First-principles data

Compound; Case; Functional; Remark; ¹¹⁵In quadrupolar coupling constant C_Q [MHz]; Quadrupole asymmetry parameter η
amorphous InGaZnO4 with a low mass density of 4.75 g cm⁻³; "In atom (with a share of the trapped electrons; neighbours O at 2.14, 2.16, 2.18, 2.33 and 2.41 Å; nearest metal In at 2.97 Å; 2.78 Å from the defect) at interstitial H (charge -1; as a hydroxyl; nearest metals Zn at 2.5 Å, In at 2.8 Å, Ga at 2.9 Å, In at 2.9 Å and Ga at 3.5 Å)"; r2SCAN meta-GGA; "such values missed their lab check, which had only other elements; a learned potential made the glass; it may ionize in a larger cell; metals trap two of the electrons, and in HSE06 such forms are almost never as stable as charge +1; includes a lasting rearrangement of the glass"; 216; 0.32